DFT results

RPBE on rescaled r²SCAN geometries gives a free-standing 0.68 nm thick (11-20) film of Ru (ruthenium) in P6_3/mmc (5 atomic layers thick, top surface covered by an ordered chlorine overlayer at 5 atoms nm⁻²) (remark: this method missed its lab check on elements' work functions) a (Φ_top + Φ_bottom)/2 of 4.75 eV.

r²SCAN predicts that a Zn atom (neighbours O at 1.85, 1.92 and 1.96 Å; nearest metal Zn at 2.73 Å; 2.33 Å from the defect) at an O vacancy holding one H (charge 0; as H on metal; the missing O was bonded to 1 In and 3 Zn; nearest metals Zn at 1.8 Å, Zn at 2.3 Å, Zn at 2.3 Å, In at 3.1 Å and Zn at 3.6 Å) in non-crystalline In–Ga–Zn oxide with [In]:[Ga]:[Zn] = 2:1:2 (remark: a learned potential made the glass; this form is never the stable one in HSE06) has a s-orbital spin population in the atom's PAW sphere of 0.008 electrons, a p spin population ρ_p inside the atom's PAW sphere of 0.017 electrons and a d spin density integrated over the atom's PAW sphere of 0.014 electrons.

HSE gives the Hf_Zr-Y_Zr associate in monoclinic zirconium dioxide in P2_1/c (charge +1, spin 1, about C1 symmetry, nucleus: O with 3 Zr at 2.09 to 2.40 Å and 1 O at 2.26 Å, 2.68 Å from the atom with the most spin) an isotropic hyperfine interaction with the oxygen-17 nucleus of -33.7 MHz, an anisotropic part b of the ¹⁷O hyperfine interaction (A∥ = a_iso + 2b) of -35.2 MHz, a ¹⁷O NQCC of -7.48 MHz, an EFG asymmetry parameter η of 0.24, a spin-up minus spin-down electron count in the atom's Voronoi cell of 0.525 electrons and a s-orbital spin population in the atom's PAW sphere of 0.012 electrons.

DD-PBE0 on HSE06 geometries predicts that interstitial Ti in diamond-cubic Ge in Fd-3m (at the measured lattice, charge +2, spin 1, about C3v symmetry, nucleus: Ge with 4 Ge at 2.43 to 2.52 Å and 1 Ti at 2.61 Å, 2.61 Å from the atom with the most spin) (remark: the isotropic part lacks core polarization) has an isotropic hyperfine coupling A_iso of the ⁷³Ge nucleus of 2.36 MHz and a ⁷³Ge dipolar hyperfine constant T (A∥ = a_iso + 2T) of 0.45 MHz.

GGA-PBEsol predicts that a (110) superlattice of perovskite SrTiO3 and SrZrO3 (2 and 2 cation planes in turn, stress-free, space group Pc, pseudocubic axes a ≤ b) (remark: the same calculation in r2SCAN+rVV10 missed its lab check; the cell is polar, so this may be a frozen ferroelectric's response; omits the quantum motion that keeps real SrTiO3 non-polar) has a polar soft-mode frequency ω_SM along a of 64 cm^-1, a soft-mode frequency along the b axis of 64 cm^-1, a frequency of the c-polarised soft phonon of 140 cm^-1, a ratio of the soft-mode dielectric strength to the ionic permittivity along a of 0.15, a Δε_soft/ε_ion along b of 0.15 and a fraction of the c-axis ionic permittivity due to the soft mode of 0.14.

rev-vdW-DF2 predicts that Al(MeCp)I adsorbed on Al-terminated D023-ZrAl3(110) (remark: some starts fell apart, so it may be short-lived) has a d(Al_ads–Zr_surf), shortest of 2.70 angstrom, a minimum Al-Al bond length between adsorbate and surface of 2.84 angstrom, a d(I_ads–Al_surf), shortest of 2.78 angstrom, a maximum C–C bond distance in the adsorbate of 1.49 angstrom, a longest Al-C bond length in the adsorbate of 2.48 angstrom and an intramolecular Al–I bond length of the adsorbed species of 2.94 angstrom.

vdW-DF2 predicts that Ti(OiPr)4 adsorbed on bare TiN(111), ending in Ti (coverage 0.68 × 10¹⁴ cm⁻², molecular state) (remark: may include a change of the slab's magnetic state; at best metastable, as a reacted form is lower in r2SCAN+rVV10) has a minimum Ti_ads–Ti_surf bond length of 2.70 angstrom.

harmonic transition-state theory on RPBE//rev-vdW-DF2 gives the reaction cyclo[C(CHC)CCHCHCH]* → cyclo[C(CH)CCHCHCH]* + C* on Al-terminated Ni2Al3(10-11) a log10 of the rate constant of the forward reaction in s⁻¹ at 200 °C of 1.9, a log10 of the rate constant of the forward reaction in s⁻¹ at 300 °C of 3.8, a log10 of the rate constant of the forward reaction in s⁻¹ at 400 °C of 5.2 and a log10(k_rev/s⁻¹) at 300 °C, per site at unit coverages of 2.2.